{"compound": "V2Mo2Ge3Si5", "space_group": "Amm2", "system": "W substituting for V (next to 3 Ge and 7 Si), 1 in 6", "method": "PBEsol", "ΔE_sub [eV]": 0.28}
{"compound": "monoclinic ordered In0.125Ga0.875N", "space_group": "Pm, No. 6", "system": "C_N (site 7 of 8), site fraction 1/16", "method": "PBEsol", "ΔE_sub [eV]": 3.49}
{"compound": "tetragonal AgGaS2", "system": "Nb_Ga, site fraction 1/8", "method": "r2SCAN+D3(BJ)-ATM", "remark": "doubtful: it includes the strain energy of another functional's geometry", "ΔE_sub [eV]": 0.69}
{"compound": "triclinic Hf3Te", "space_group": "P1, No. 1", "system": "Se_Te, site fraction 1/8", "method": "PET-OMat-S (machine-learned potential)", "ΔE_sub [eV]": -0.73}
{"compound": "tetragonal Co2HfSi2", "space_group": "I4/mmm, No. 139", "system": "Ca_Hf, site fraction 1/5", "method": "PBEsol", "ΔE_sub [eV]": 1.00}
{"compound": "monoclinic Ca2Mg9La", "space_group": "C2/m, No. 12", "system": "Cu_Mg (site 3 of 3), site fraction 1/27", "method": "PBEsol", "ΔE_sub [eV]": 0.24}
{"compound": "ZnTe", "system": "W_Zn, site fraction 1/16", "method": "r2SCAN+rVV10", "remark": "doubtful: it includes the strain energy of another functional's geometry", "ΔE_sub [eV]": 4.88}
{"compound": "AlBN2", "space_group": "P3m1", "system": "Si substituting for B, 1 in 9", "method": "PBEsol", "ΔE_sub [eV]": 1.12}
{"compound": "hexagonal TaWMo2Se8", "space_group": "P-6m2, No. 187", "system": "Hf_Mo, site fraction 1/6", "method": "rev-vdW-DF2", "ΔE_sub [eV]": -0.70}
{"compound": "orthorhombic ordered In0.5Ga0.5Se", "space_group": "Pmma, No. 51", "system": "Tl_In, site fraction 1/8", "method": "HSE06+D3(BJ)", "remark": "doubtful: it includes the strain energy of another functional's geometry", "ΔE_sub [eV]": 0.78}
{"compound": "tetragonal Ca2LaIn9", "space_group": "P4/mmm, No. 123", "system": "Cd_In (site 4 of 4), site fraction 1/18", "method": "vdW-DF-C09", "remark": "doubtful: it includes the strain energy of another functional's geometry", "ΔE_sub [eV]": 0.13}
{"compound": "rhombohedral CaC6", "system": "Zr_Ca, site fraction 1/8", "method": "r2SCAN+rVV10", "remark": "doubtful", "ΔE_sub [eV]": 1.25}